Compound	Case	Theory	Remark	Slab energy in excess of the bulk crystal divided by the total area of both surfaces [J/m2]	Total energy relative to the bulk m-phase (P21/c) [meV per cation]	Vacuum level on the side the polarization points toward minus that on the opposite side [eV]
vacuum-separated HfO2 (101) slab containing 16 cation planes and constructed from the non-centrosymmetric orthorhombic structure (space group Pca2_1)	polar axis c, bare, faces named by its polarization as cut	r2SCAN+rVV10	not checked against measurements; the film left that phase as it relaxed, and what it became depends on the search; the phase may yet survive in DFT; a lower form may have been missed	2.455	393.4	-0.31